Simulation summary

formula, symmetry, system, method, volume [Å³ per atom]
TaMo2B2, P4/mbm, under biaxial strain of +1.6% in the (001) plane, PET-OMat-S (machine-learned potential), 12.1
RuBi2, C2/m, -, DFT (LDA), 24.2